At the r2SCAN level, Ir1 Ni2 Ta1 (Amm2, no. 38) shows a bulk modulus of 276 GPa.

According to r2SCAN, Co12 P7 Zr2 (P$\bar{6}$, no. 174) has a bulk modulus of 232 GPa.